When SiO2 [P3_121] (α-quartz form, balanced biaxial tensile strain parallel to (0001), with Poisson relaxation along the normal) is calculated with r2SCAN (remark: past the peak, where the crystal may have given way; past the first instability in r2SCAN), the bond distance r_Si–O (bond with the largest elongation, ε_biaxial = 40%) is 1.972 Å.